DFT results

HSE06 predicts that Ir2GeSiP2 [Pm] has a calculated band gap of 0.43 eV.

r2SCAN+rVV10 gives PbSn2S5 [Cmcm] a net magnetic moment of 0.00 μB/atom.

r2SCAN gives ordered Cs3CuSiTe3.5Se0.5 [Pm] a formation energy of -0.84 eV/atom.

Boltzmann equation in the hybrid HSE06 predicts that vaterite-type YBO3 [C2/c] (temperature: 300) has a mean lattice thermal conductivity at 300 K by the Boltzmann equation in HSE06 of 6.51 W/(m K), a lattice thermal conductivity in HSE06 at 300 K in the worst direction of 5.60 W/(m K), a ratio of the best direction's lattice thermal conductivity to the worst's at 300 K by the Boltzmann equation in HSE06 of 1.41, a mean width of the phonons, as a share of their frequency, at 300 K by the Boltzmann equation in HSE06 of 1.80 % and a share of the lattice thermal conductivity that is tunnelling between modes at 300 K by the Boltzmann equation in HSE06 of 8.00 %.

r2SCAN gives Ti3V2O6 [C2/m] (wavelength: 633, thickness: 10) (remark: only rough, in a semimetal) a ratio of the second-greatest to the greatest of the three principal plasma energies of 0.65.

AMSET without the carriers' screening of phonons (r2SCAN's bands fitted to HSE06's, with spin-orbit coupling) predicts that Zn2AuInSn2Te8 [P-4] (temperature: 600, bands: hse06, carriers: electrons, doping: 19) has a Seebeck coefficient with 10¹⁹ electrons per cm³ at 600 K by AMSET of -360 μV/K, a peak power factor with electrons at 600 K by AMSET of 18.4 μW/(cm K²), a peak power factor with electrons at 600 K by AMSET along the best axis of 24.9 μW/(cm K²), a ratio of the best axis's peak power factor with electrons at 600 K by AMSET to the worst axis's at that doping of 4.5 and a peak figure of merit with electrons at 600 K for an assumed lattice of 0.77.

the Boltzmann equation for a metal (r2SCAN, scaled by Ziman's formula, with PBEsol's spin-orbit correction) predicts that Pd5Ag3Au4 [P-4m2] (spin-orbit: if heavy) has a phonon-limited resistivity at 77 K by Ziman's formula in r2SCAN, with any correction for spin-orbit coupling of 0.77 μΩ cm.

Boltzmann equation in r2SCAN gives VO(AsO4) [C2] (temperature: 300) a mean lattice thermal conductivity at 300 K by the Boltzmann equation in r2SCAN of 5.22 W/(m K), a lattice thermal conductivity in its worst direction at 300 K by the Boltzmann equation in r2SCAN of 2.07 W/(m K), a ratio of the best direction's lattice thermal conductivity to the worst's at 300 K by the Boltzmann equation in r2SCAN of 3.35, a mean width of the phonons, as a share of their frequency, at 300 K by the Boltzmann equation in r2SCAN of 1.69 % and a share of the lattice thermal conductivity that is tunnelling between modes at 300 K by the Boltzmann equation in r2SCAN of 8.92 %.

HSE06 gives CsRb2TaTe4 [Pnma] a calculated band gap of 2.21 eV.

r2SCAN predicts that Ca2Pd6B [Fm-3m] has a phonon-limited resistivity at 300 K along the best direction in r2SCAN of 7.92 μΩ cm, a ratio of the highest to the lowest resistivity by direction in r2SCAN of 1.00, a phonon-limited resistivity at 77 K by Ziman's formula in r2SCAN of 1.20 μΩ cm, a rise of the phonon-limited resistivity with temperature at 300 K in r2SCAN of 0.389 % per K, a Drude lifetime of the electrons at 300 K in r2SCAN of 37.6 fs and a plasma energy in r2SCAN of 4.05 eV.

HSE06 gives ScIn(PO4)2 [I-4m2] a formation energy of -2.56 eV/atom.

r2SCAN gives Li5HfTa6O12F3 [P-6c2] a net magnetic moment of 0.00 μB/atom.

r2SCAN+rVV10 gives Cu3In [I4/mmm] a formation energy of 0.01 eV/atom.

the Boltzmann equation for a metal (on r2SCAN's electron-phonon coupling, with PBEsol's spin-orbit correction) gives Mo4P3Te2 [R3m] (spin-orbit: if heavy) a phonon-limited resistivity at 300 K in r2SCAN, with any correction for spin-orbit coupling of 26.83 μΩ cm, a phonon-limited resistivity at 300 K along the best direction of 17.92 μΩ cm, a ratio of the highest to the lowest resistivity by direction of 266.22, a mean free path of electrons at 300 K in r2SCAN, with any correction for spin-orbit coupling of 10.6 nm, a Drude lifetime of the electrons at 300 K in r2SCAN, with any correction for spin-orbit coupling of 20.5 fs and a resistivity at 300 K of a square wire 8 nm wide in r2SCAN, with any correction for spin-orbit coupling of 29.8 μΩ cm.

r2SCAN gives Ti4VCN4 [R3m] a volume of 9.4 Å³/atom.

r2SCAN predicts that SrTi(BO3)2 [R-3] has a density of 3.73 g/cm³, an energy above competing phases of 8 meV/atom and a cohesive energy of 6.64 eV/atom.